When the aqueous cleavage of the Si-N bond of Si(OSiH3)(NH2)2-NHSiH3 (a cluster model of silicon oxynitride) by OH⁻ (3 further explicit waters, etchant at 1 mol/L, associative path) is calculated with PBE0-D3(BJ)/SMD//B3LYP-D4 (remark: this method missed its lab check), the Gibbs free energy of the reactant complex relative to the separated reactants at 25 °C is 24.8 kJ/mol, the activation free energy from the separated reactants to the first transition state (Si–O bond formation) at 25 °C is 57.8 kJ/mol, the relative free energy ΔG of the adduct IM1 at 25 °C (separated reactants taken as zero) is 18.0 kJ/mol, the Gibbs free energy of the second transition state (H transfer) relative to the separated reactants at 25 °C is 50.4 kJ/mol, the relative Gibbs energy of the adduct INT2 (25 °C, separated reactants as zero) is 54.4 kJ/mol and the product-complex free energy at 25 °C, referenced to the free reactants is -20.6 kJ/mol.
We ran PBE0-D3(BJ)/SMD//B3LYP-D4 on the wet-etch step in which aqueous HF2⁻ breaks the Hf-O bond of the HfO2 cluster model Hf(OH)3-OHf(OH)3 (1 further explicit water, etchant at 1 mol/L, a path on which the metal first binds the new group) (remark: this method missed its lab check; includes the metal's uptake of water; the metal may hold too few waters; with so few waters the separated reactants lie too high, so the etchant seems too reactive; forms with a further bridge, which can be much lower, were left out) and found that its Gibbs free energy of the reactant complex relative to the separated reactants at 25 °C is -4.3 kJ/mol, its ΔG(INT1) at 25 °C relative to separated reactants (scissile bond intact, incoming non-water ligand coordinated to the metal) is -59.7 kJ/mol, its Gibbs energy of the Hf–F bond-forming transition state (TS2) at 25 °C measured from the reactants at infinite separation is -36.6 kJ/mol, its Gibbs free energy change at 25 °C from the separated reactants to the second intermediate, with the bond intact and a new non-water ligand on the metal center is -109.9 kJ/mol, its Gibbs free energy of TS3 (H transfer) relative to the separated reactants at 25 °C is -62.4 kJ/mol and its G_rel of intermediate 3 (bond intact, new non-H2O ligand on metal, zero at separated reactants, 25 °C) is -116.2 kJ/mol.
When the aqueous cleavage of the Si-Br bond of Si(SiH3)3-Br (a cluster model of silicon after a halogen's etch) by water (helped by NH4⁺) (associative pathway, 3 additional explicit waters, etchant concentration 1 mol/L) is calculated with LC-ωPBE-D3(BJ)/SMD//B3LYP-D4 (remark: this method missed its lab check), the Gibbs free energy of the reactant complex relative to the separated reactants at 25 °C is 31.0 kJ/mol, the activation free energy from the separated reactants to the first transition state (Si–O bond formation) at 25 °C is 37.7 kJ/mol, the free energy ΔG of the reaction intermediate referenced to infinitely separated reactants (adduct, 25 °C) is 23.0 kJ/mol, the Gibbs free energy of TS2 (Si–Br bond cleavage with H transfer) relative to the separated reactants at 25 °C is 23.0 kJ/mol and the product-complex free energy at 25 °C, referenced to the free reactants is 11.1 kJ/mol.
When aqueous acid attack by H3O⁺ on cluster-modeled SiO2 (Si(OSiH3)2(OH)-OSiH3) with hydrolytic Si-O bond rupture (associative pathway, 3 additional explicit waters, etchant concentration 1 mol/L) is calculated with LC-ωPBE-D3(BJ)/SMD//B3LYP-D4 (remark: this method missed its lab check; probably too high, as the hydronium must stay beside the bond), the Gibbs free energy of the reactant complex relative to the separated reactants at 25 °C is 36.0 kJ/mol, the activation free energy from the separated reactants to the first transition state (Si–O bond formation) at 25 °C is 90.6 kJ/mol, the relative free energy ΔG of the adduct IM1 at 25 °C (separated reactants taken as zero) is 86.5 kJ/mol, the ΔG‡ for Si-O cleavage with H transfer via TS3 measured from the separated reactants at 25 °C is 86.4 kJ/mol and the product-complex free energy at 25 °C, referenced to the free reactants is 53.1 kJ/mol.
We ran PBE0-D3(BJ)/SMD//B3LYP-D4 on the aqueous cleavage of the Si-Si bond of Si(SiH3)F2-SiH3 (a cluster model of silicon) by two HF (3 further explicit waters, etchant at 1 mol/L, its parts already together, associative path) (remark: this method missed its lab check) and found that its Gibbs free energy of the reactant complex relative to the separated reactants at 25 °C is 28.2 kJ/mol, its activation free energy from the separated reactants to the first transition state (Si–F bond formation) at 25 °C is 31.4 kJ/mol, its free energy ΔG of the reaction intermediate referenced to infinitely separated reactants (adduct, 25 °C) is 29.3 kJ/mol, its Gibbs free energy of TS2 (Si–Si cleavage with 3 H transfers) relative to the separated reactants at 25 °C is 92.9 kJ/mol and its product-complex free energy at 25 °C, referenced to the free reactants is -91.0 kJ/mol.
When the aqueous cleavage of the Si-Si bond of SiH(OH)-SiH2 in the ring SiH(OH)(SiH2)4 (a cluster model of amorphous silicon) by water (direct mechanism in pure water, no adduct, 3 extra explicit H2O) is calculated with ωB97M-V/SMD//B3LYP-D4 (remark: this method missed its lab check), the Gibbs free energy of the reactant complex relative to the separated reactants at 25 °C is 13.5 kJ/mol, the G_TS1 − ΣG(isolated reactants) at 25 °C (forming Si–O and breaking Si–Si with H transfer) is 85.5 kJ/mol, the Gibbs free energy change from the separated reactants to the bond-cleaved intermediate bearing a new group on the central atom at 25 °C is 63.7 kJ/mol, the TS2 free energy vs. free reactants (2 H transfers, 25 °C) is 68.9 kJ/mol and the product-complex free energy at 25 °C, referenced to the free reactants is -90.5 kJ/mol.
When the aqueous cleavage of the Si-N bond of Si(NHSiH3)(NH2)2-NHSiH3 (a cluster model of silicon nitride) by HF (3 further explicit waters, etchant at 1 mol/L, associative path) is calculated with ωB97M-V/C-PCM//B3LYP-D4 (remark: this method missed its lab check), the Gibbs free energy of the reactant complex relative to the separated reactants at 25 °C is 13.0 kJ/mol, the activation free energy from the separated reactants to the first transition state (Si–F bond formation) at 25 °C is 20.7 kJ/mol, the relative free energy ΔG of the adduct IM1 at 25 °C (separated reactants taken as zero) is -42.2 kJ/mol, the relative Gibbs energy of the adduct INT2 (25 °C, separated reactants as zero) is 27.7 kJ/mol, the Gibbs energy ΔG at 25 °C of the third intermediate (an adduct) referenced to infinitely separated reactants is 0.9 kJ/mol and the product-complex free energy at 25 °C, referenced to the free reactants is -68.9 kJ/mol.
When water-induced Si–H scission in the Si model cluster Si(SiH3)(OH)2-H under aqueous conditions (in neat water with 3 additional explicit waters, associative route) is calculated with ωB97M-V/C-PCM//B3LYP-D4 (remark: this method missed its lab check), the Gibbs free energy of the reactant complex relative to the separated reactants at 25 °C is 10.4 kJ/mol, the free energy ΔG of the reaction intermediate referenced to infinitely separated reactants (adduct, 25 °C) is 94.9 kJ/mol, the free energy of the second transition state (Si–H bond breaking and hydrogen transfer) with respect to the isolated reactants at 25 °C is 100.5 kJ/mol and the product-complex free energy at 25 °C, referenced to the free reactants is -75.8 kJ/mol.
We ran LC-ωPBE-D3(BJ)/SMD//B3LYP-D4 on the aqueous cleavage of the Si-O bond of Si(CH3)3-OSiH3 (a cluster model of a low-k organosilicate) by water (helped by F⁻) (extra explicit H2O: 3, etchant: 1 mol/L, pathway: direct, no adduct) (remark: this method missed its lab check) and found that its Gibbs free energy of the reactant complex relative to the separated reactants at 25 °C is 34.7 kJ/mol, its Gibbs energy of the transition state relative to the separated reactants (Si-O forms, Si-O breaks and H transfer, 25 °C) is 119.4 kJ/mol and its product-complex free energy at 25 °C, referenced to the free reactants is 37.3 kJ/mol.
When the oxidation of the Si–Si bond in the silicon cluster model SiH(SiH3)2-SiH3 by HO2⁻ in aqueous solution (extra explicit H2O: 3, etchant: 1 mol/L, reaction type: multistep oxidation) is calculated with PBE0-D3(BJ)/SMD//B3LYP-D4 (remark: this method missed its lab check), the Gibbs free energy of the reactant complex relative to the separated reactants at 25 °C is 28.9 kJ/mol, the activation free energy from the separated reactants to the first transition state (Si–O bond formation) at 25 °C is 34.5 kJ/mol, the intermediate Gibbs free energy w.r.t. reactants at infinite separation (unbroken bond, 25 °C) is 17.5 kJ/mol, the ΔG(TS2) vs. separated reactants (Si–O formation, Si–Si and O–O scission, H transfer, 25 °C) is 37.0 kJ/mol and the product-complex free energy at 25 °C, referenced to the free reactants is -459.0 kJ/mol.
We ran LC-ωPBE-D3(BJ)/SMD//B3LYP-D4 on the aqueous cleavage of the Si-O bond of Si(C3H7)(OH)2-OSiH3 (a cluster model of a low-k film or a silane's monolayer) by water (helped by H3PO4) (associative pathway, 3 additional explicit waters, etchant concentration 1 mol/L) (remark: this method missed its lab check) and found that its Gibbs free energy of the reactant complex relative to the separated reactants at 25 °C is 29.4 kJ/mol, its activation free energy from the separated reactants to the first transition state (Si–O bond formation) at 25 °C is 86.4 kJ/mol, its free energy ΔG of the reaction intermediate referenced to infinitely separated reactants (adduct, 25 °C) is 80.4 kJ/mol, its Gibbs free energy of TS2 (Si–O bond cleavage with 2 H transfers) relative to the separated reactants at 25 °C is 90.0 kJ/mol and its product-complex free energy at 25 °C, referenced to the free reactants is 45.2 kJ/mol.
When the Si–N scission of a water-solvated silicon nitride cluster (Si(NH2)F2-NH2) by HF in combination with the H3O⁺ cation (associative route in 1 M pre-associated etchant with 3 extra explicit solvent waters) is calculated with r2SCAN-D4/SMD//B3LYP-D4 (remark: this method missed its lab check), the Gibbs free energy of the reactant complex relative to the separated reactants at 25 °C is 11.1 kJ/mol, the relative free energy ΔG of the adduct IM1 at 25 °C (separated reactants taken as zero) is -59.2 kJ/mol, the relative Gibbs energy of the adduct INT2 (25 °C, separated reactants as zero) is -62.4 kJ/mol, the Gibbs energy ΔG at 25 °C of the third intermediate (an adduct) referenced to infinitely separated reactants is -88.3 kJ/mol, the G_rel of the 3rd TS (Si-O bond-forming step, T = 25 °C, zero at separated reactants) is -79.8 kJ/mol and the ΔG for forming the fourth intermediate, an adduct, from the isolated reactants at 25 °C is -140.3 kJ/mol.
When the aqueous cleavage of the Si-O bond of Si(CH2Cl)(OH)2-OSiH3 (a cluster model of a low-k film or a silane's monolayer) by H3PO4 (associative pathway, 3 additional explicit waters, etchant concentration 1 mol/L) is calculated with ωB97M-V/C-PCM//B3LYP-D4 (remark: this method missed its lab check), the Gibbs free energy of the reactant complex relative to the separated reactants at 25 °C is 16.0 kJ/mol, the activation free energy from the separated reactants to the first transition state (Si–O bond formation) at 25 °C is 49.8 kJ/mol, the free energy ΔG of the reaction intermediate referenced to infinitely separated reactants (adduct, 25 °C) is 44.9 kJ/mol, the Gibbs free energy of TS2 (Si–O bond cleavage with H transfer) relative to the separated reactants at 25 °C is 82.4 kJ/mol and the product-complex free energy at 25 °C, referenced to the free reactants is 22.1 kJ/mol.
When the reaction of Ti(OH)3–OTi(OH)3 (model compound for TiO2) with HF and the H3O⁺ ion that cleaves the Ti–O linkage in water (via initial addition of the incoming ligand to the metal, 1 M etchant as a preformed complex, 3 added explicit waters) is calculated with ωB97M-V/C-PCM//B3LYP-D4 (remark: this method missed its lab check; includes the metal's uptake of water; the metal may hold too few waters; forms with a further bridge, which can be much lower, were left out), the Gibbs free energy of the reactant complex relative to the separated reactants at 25 °C is -24.7 kJ/mol, the free energy of TS1 (Ti–F formation with H transfer) relative to the isolated reactants at 25 °C is -34.6 kJ/mol, the ΔG(INT1) at 25 °C relative to separated reactants (scissile bond intact, incoming non-water ligand coordinated to the metal) is -77.5 kJ/mol, the Gibbs free energy of the second transition state (H transfer) relative to the separated reactants at 25 °C is -30.4 kJ/mol, the Gibbs free energy change at 25 °C from the separated reactants to the second intermediate, with the bond intact and a new non-water ligand on the metal center is -41.2 kJ/mol and the Gibbs free energy of TS3 (Ti-O bond cleavage) relative to the separated reactants at 25 °C is -20.6 kJ/mol.
When aqueous hydrolysis of the Si–O bond in the Al silicate model cluster Si(OH)3-OAl(OH)2(H2O) with the assistance of H3PO4 (associative pathway, 3 additional explicit waters, etchant concentration 1 mol/L) is calculated with PBE0-D3(BJ)/SMD//B3LYP-D4 (remark: this method missed its lab check; includes the metal's uptake of water; the metal may hold too few waters; forms with a further bridge, which can be much lower, were left out), the Gibbs free energy of the reactant complex relative to the separated reactants at 25 °C is -31.9 kJ/mol, the activation free energy from the separated reactants to the first transition state (Si–O bond formation) at 25 °C is 38.3 kJ/mol, the relative free energy ΔG of the adduct IM1 at 25 °C (separated reactants taken as zero) is 35.8 kJ/mol, the relative Gibbs energy of the adduct INT2 (25 °C, separated reactants as zero) is 43.7 kJ/mol, the Gibbs free energy of TS3 (H transfer) relative to the separated reactants at 25 °C is 43.4 kJ/mol and the Gibbs energy ΔG at 25 °C of the third intermediate (an adduct) referenced to infinitely separated reactants is 43.6 kJ/mol.
When the aqueous cleavage of the As-O bond of As(OH)2-OAs(OH)2 (a cluster model of the native oxide of a III-V compound of As) by HF with H3O⁺ (extra explicit H2O: 3, etchant: 1 mol/L, preassociated, pathway: direct, no adduct) is calculated with PBE0-D3(BJ)/SMD//B3LYP-D4 (remark: this method missed its lab check), the Gibbs free energy of the reactant complex relative to the separated reactants at 25 °C is 11.3 kJ/mol, the G(TS) − G(separated reactants) for As–F bond making, As–O bond breaking and 2 H transfers at 25 °C is 53.4 kJ/mol and the product-complex free energy at 25 °C, referenced to the free reactants is -0.4 kJ/mol.
We ran LC-ωPBE-D3(BJ)/SMD//B3LYP-D4 on the aqueous oxidation of the Ge-Si bond of Ge(SiH3)(OH)2-SiH3 (a cluster model of SiGe) by peracetic acid with HF (3 further explicit waters, etchant at 1 mol/L, its parts already together, multistep oxidation) (remark: this method missed its lab check) and found that its Gibbs free energy of the reactant complex relative to the separated reactants at 25 °C is 20.1 kJ/mol, its activation free energy from the separated reactants to the first transition state (Si–O bond formation) at 25 °C is 79.3 kJ/mol, its intermediate Gibbs free energy w.r.t. reactants at infinite separation (unbroken bond, 25 °C) is 72.8 kJ/mol, its Gibbs energy of the second transition state relative to the separated reactants (Ge-O forms, Ge-Si breaks, O-O breaks and H transfer, 25 °C) is 87.2 kJ/mol and its product-complex free energy at 25 °C, referenced to the free reactants is -446.5 kJ/mol.
We ran r2SCAN-D4/SMD//B3LYP-D4 on the Si–H bond-breaking reaction of silicon with HCl in aqueous media (cluster model: Si(SiH3)3–H) (extra explicit H2O: 3, etchant: 1 mol/L, preassociated, pathway: direct, no adduct) (remark: this method missed its lab check) and found that its Gibbs free energy of the reactant complex relative to the separated reactants at 25 °C is 32.7 kJ/mol, its ΔG‡ vs. separated reactants (Si–Cl formation, Si–H cleavage, H transfer, 25 °C) is 96.0 kJ/mol and its product-complex free energy at 25 °C, referenced to the free reactants is 3.7 kJ/mol.
When the HF-induced splitting of the Si–N bond in a water-solvated silicon nitride cluster (Si(NHSiH3)(NH2)2-NH2) (associative pathway, 3 additional explicit waters, etchant concentration 1 mol/L) is calculated with ωB97M-V/C-PCM//B3LYP-D4 (remark: this method missed its lab check), the Gibbs free energy of the reactant complex relative to the separated reactants at 25 °C is 12.1 kJ/mol, the activation free energy from the separated reactants to the first transition state (Si–F bond formation) at 25 °C is 21.6 kJ/mol, the free energy ΔG of the reaction intermediate referenced to infinitely separated reactants (adduct, 25 °C) is -40.2 kJ/mol, the ΔG_TS2 relative to the free reactants (Si-N breaking, T = 25 °C) is -28.4 kJ/mol and the product-complex free energy at 25 °C, referenced to the free reactants is -91.1 kJ/mol.
We ran PBE0-D3(BJ)/SMD//B3LYP-D4 on Si-Si scission by F⁻(aq) (Si model cluster: SiH2(OH)-Si(OH)3) (associative pathway, 3 additional explicit waters, etchant concentration 1 mol/L) (remark: this method missed its lab check) and found that its Gibbs free energy of the reactant complex relative to the separated reactants at 25 °C is -0.8 kJ/mol, its relative free energy ΔG of the adduct IM1 at 25 °C (separated reactants taken as zero) is 20.5 kJ/mol, its free energy of the second transition state (Si–Si bond breaking) with respect to the isolated reactants at 25 °C is 78.5 kJ/mol, its relative free energy of the bond-cleaved second intermediate bearing a new group on its center (25 °C, sum of isolated reactants set to zero) is 72.8 kJ/mol, its relative free energy of TS3 (2 H transfers, 25 °C, isolated reactants = 0) is 68.3 kJ/mol and its product-complex free energy at 25 °C, referenced to the free reactants is -96.2 kJ/mol.
We ran LC-ωPBE-D3(BJ)/SMD//B3LYP-D4 on the aqueous cleavage of the Ge-Ge bond of GeH3-GeH3 (a cluster model of germanium) by HF (extra explicit H2O: 3, etchant: 1 mol/L, pathway: direct, no adduct) (remark: this method missed its lab check) and found that its Gibbs free energy of the reactant complex relative to the separated reactants at 25 °C is 26.1 kJ/mol and its Gibbs energy at 25 °C of the activated complex (forming Ge···F, breaking Ge···Ge, transfer of 4 H) minus that of the isolated reactants is 167.4 kJ/mol.
We ran DLPNO-CCSD(T)/CBS//B3LYP-D4 plus ωB97M-V/SMD solvation on the wet-etch step in which aqueous HF2⁻ breaks the Si-N bond of the SiCN cluster model Si(OH)3-NHCH3 (associative pathway, 3 additional explicit waters, etchant concentration 1 mol/L) (remark: this method missed its lab check) and found that its Gibbs free energy of the reactant complex relative to the separated reactants at 25 °C is 3.2 kJ/mol, its activation free energy from the separated reactants to the first transition state (Si–F bond formation) at 25 °C is 29.6 kJ/mol, its free energy ΔG of the reaction intermediate referenced to infinitely separated reactants (adduct, 25 °C) is -34.4 kJ/mol, its ΔG_TS2 relative to the free reactants (Si-N breaking, T = 25 °C) is -22.8 kJ/mol and its product-complex free energy at 25 °C, referenced to the free reactants is -53.7 kJ/mol.
When neutral Si–N hydrolysis of Si(NH2)3-NHSiF3 (Si3N4 cluster model) in water (in neat water with 3 additional explicit waters, associative route) is calculated with PBE0-D3(BJ)/SMD//B3LYP-D4 (remark: this method missed its lab check), the Gibbs free energy of the reactant complex relative to the separated reactants at 25 °C is 7.7 kJ/mol, the activation free energy from the separated reactants to the first transition state (Si–O bond formation) at 25 °C is 78.1 kJ/mol, the relative free energy ΔG of the adduct IM1 at 25 °C (separated reactants taken as zero) is 71.7 kJ/mol, the relative Gibbs energy of the adduct INT2 (25 °C, separated reactants as zero) is 6.4 kJ/mol, the Gibbs free energy of TS3 (Si-N bond cleavage) relative to the separated reactants at 25 °C is 70.0 kJ/mol and the product-complex free energy at 25 °C, referenced to the free reactants is -43.6 kJ/mol.
We ran ωB97M-V/C-PCM//B3LYP-D4 on Si-N bond breaking by H3PO4(aq) in SiCN modeled as a Si(CH3)(OH)2-NHSiH3 cluster (associative pathway, 3 additional explicit waters, etchant concentration 1 mol/L) (remark: this method missed its lab check) and found that its Gibbs free energy of the reactant complex relative to the separated reactants at 25 °C is 20.6 kJ/mol, its activation free energy from the separated reactants to the first transition state (Si–O bond formation) at 25 °C is 42.2 kJ/mol, its free energy ΔG of the reaction intermediate referenced to infinitely separated reactants (adduct, 25 °C) is 7.3 kJ/mol, its ΔG_TS2 relative to the free reactants (Si-N breaking, T = 25 °C) is 5.6 kJ/mol and its product-complex free energy at 25 °C, referenced to the free reactants is -38.7 kJ/mol.
When the Si–N bond-breaking reaction between H2PO4⁻ and a cluster mimicking silicon nitride (Si(OH)3-NHSiH3) under aqueous conditions (associative pathway, 3 additional explicit waters, etchant concentration 1 mol/L) is calculated with ωB97M-V/C-PCM//B3LYP-D4 (remark: this method missed its lab check), the Gibbs free energy of the reactant complex relative to the separated reactants at 25 °C is -3.6 kJ/mol, the free energy of TS1 (Si–O formation with H transfer) relative to the isolated reactants at 25 °C is 59.7 kJ/mol, the free energy ΔG of the reaction intermediate referenced to infinitely separated reactants (adduct, 25 °C) is 0.5 kJ/mol, the ΔG_TS2 relative to the free reactants (Si-N breaking, T = 25 °C) is -0.2 kJ/mol and the product-complex free energy at 25 °C, referenced to the free reactants is -30.3 kJ/mol.
We ran ωB97M-V/C-PCM//B3LYP-D4 on hydrolytic cleavage of the silicon–oxygen bond of the SiO2 model compound Si(OH)2F-OSi(OH)3 by H2O in an aqueous medium (in neat water with 3 additional explicit waters, associative route) (remark: this method missed its lab check) and found that its Gibbs free energy of the reactant complex relative to the separated reactants at 25 °C is 1.2 kJ/mol, its activation free energy from the separated reactants to the first transition state (Si–O bond formation) at 25 °C is 34.5 kJ/mol, its relative free energy ΔG of the adduct IM1 at 25 °C (separated reactants taken as zero) is 31.6 kJ/mol, its relative Gibbs energy of the adduct INT2 (25 °C, separated reactants as zero) is 53.0 kJ/mol, its Gibbs energy ΔG at 25 °C of the third intermediate (an adduct) referenced to infinitely separated reactants is 45.0 kJ/mol and its relative Gibbs energy of TS4 (Si-O bond breaking, 25 °C, separated reactants set to zero) is 48.7 kJ/mol.
We ran r2SCAN-D4/SMD//B3LYP-D4 on the aqueous cleavage of the Si-N bond of SiF3-NHSiH3 (a cluster model of silicon nitride) by acetic acid (associative pathway, 3 additional explicit waters, etchant concentration 1 mol/L) (remark: this method missed its lab check) and found that its Gibbs free energy of the reactant complex relative to the separated reactants at 25 °C is 20.9 kJ/mol, its relative free energy ΔG of the adduct IM1 at 25 °C (separated reactants taken as zero) is 5.9 kJ/mol, its relative Gibbs energy of the adduct INT2 (25 °C, separated reactants as zero) is 8.9 kJ/mol, its Gibbs energy ΔG at 25 °C of the third intermediate (an adduct) referenced to infinitely separated reactants is -14.7 kJ/mol, its G_rel (TS4, Si-O formation, 25 °C, zero at separated reactants) is 7.5 kJ/mol and its ΔG for forming the fourth intermediate, an adduct, from the isolated reactants at 25 °C is -10.7 kJ/mol.
We ran ωB97M-V/C-PCM//B3LYP-D4 on the aqueous oxidation of the Ge-Si bond of GeH-Si at a corner of a ten-atom cage cut from silicon and capped with H, as on a (111) face, with Si elsewhere (a cluster model of SiGe) by H2O2 (3 further explicit waters, etchant at 1 mol/L, multistep oxidation) (remark: this method missed its lab check) and found that its Gibbs free energy of the reactant complex relative to the separated reactants at 25 °C is 38.0 kJ/mol, its intermediate Gibbs free energy w.r.t. reactants at infinite separation (unbroken bond, 25 °C) is 106.2 kJ/mol, its Gibbs energy of the second transition state relative to the separated reactants (Ge-O forms, Ge-Si breaks, O-O breaks and 2 H transfers, 25 °C) is 137.3 kJ/mol and its product-complex free energy at 25 °C, referenced to the free reactants is -369.5 kJ/mol.
When the aqueous cleavage of the B-O bond of B(OH)2-OSi(OH)3 (a cluster model of borosilicate glass) by HF with H3O⁺ (3 further explicit waters, etchant at 1 mol/L, its parts already together, associative path) is calculated with ωB97M-V/C-PCM//B3LYP-D4 (remark: this method missed its lab check), the Gibbs free energy of the reactant complex relative to the separated reactants at 25 °C is 29.6 kJ/mol, the free energy of TS1 (B–F formation with H transfer) relative to the isolated reactants at 25 °C is 44.9 kJ/mol, the relative free energy ΔG of the adduct IM1 at 25 °C (separated reactants taken as zero) is 16.6 kJ/mol, the relative Gibbs energy of the adduct INT2 (25 °C, separated reactants as zero) is 2.3 kJ/mol, the G(TS3) − G(separated reactants) at 25 °C for B–O bond breaking with 2 H transfers is 39.9 kJ/mol and the product-complex free energy at 25 °C, referenced to the free reactants is 26.3 kJ/mol.
We ran ωB97M-V/C-PCM//B3LYP-D4 on In-P bond breaking by HF(aq) in InP modeled as an In(OH)2(H2O)-PH2 cluster (no further explicit waters, etchant at 1 mol/L, a path on which the metal first binds the new group) (remark: this method missed its lab check; includes the metal's uptake of water; the metal may hold too few waters) and found that its Gibbs free energy of the reactant complex relative to the separated reactants at 25 °C is -24.8 kJ/mol, its Gibbs energy of the first transition state relative to the separated reactants (2 H transfers, 25 °C) is 65.8 kJ/mol, its Gibbs energy of the first intermediate relative to the separated reactants (with the bond whole and no new group other than water on the metal, 25 °C) is 23.2 kJ/mol, its Gibbs free energy ΔG at 25 °C of the second transition state, in which the In–F bond forms and hydrogen is transferred, referenced to infinitely separated reactants is 45.2 kJ/mol, its Gibbs free energy change at 25 °C from the separated reactants to the second intermediate, with the bond intact and a new non-water ligand on the metal center is -12.3 kJ/mol and its Gibbs free energy of TS3 (In-P bond cleavage) relative to the separated reactants at 25 °C is 10.2 kJ/mol.
We ran ωB97M-V/C-PCM//B3LYP-D4 on Ge cluster model GeHF2-GeH3 undergoing Ge-Ge oxidation by HO2⁻ in water (extra explicit H2O: 3, etchant: 1 mol/L, reaction type: multistep oxidation) (remark: this method missed its lab check) and found that its Gibbs free energy of the reactant complex relative to the separated reactants at 25 °C is 31.3 kJ/mol, its free energy ΔG of the reaction intermediate referenced to infinitely separated reactants (adduct, 25 °C) is -42.6 kJ/mol and its product-complex free energy at 25 °C, referenced to the free reactants is -441.6 kJ/mol.
When the aqueous oxidation of the Si-H bond of Si(OH)3-H by H2O2 (3 further explicit waters, etchant at 1 mol/L, multistep oxidation) is calculated with DLPNO-CCSD(T)/CBS//B3LYP-D4 plus ωB97M-V/SMD solvation (remark: this method missed its lab check), the Gibbs free energy of the reactant complex relative to the separated reactants at 25 °C is 22.6 kJ/mol, the free energy of TS1 (Si–O formation with H transfer) relative to the isolated reactants at 25 °C is 84.9 kJ/mol, the free energy ΔG of the reaction intermediate referenced to infinitely separated reactants (adduct, 25 °C) is 83.1 kJ/mol, the G(TS2) − G(separated reactants) for H–O bond making, Si–H and O–O bond breaking and H transfer at 25 °C is 126.2 kJ/mol and the product-complex free energy at 25 °C, referenced to the free reactants is -441.7 kJ/mol.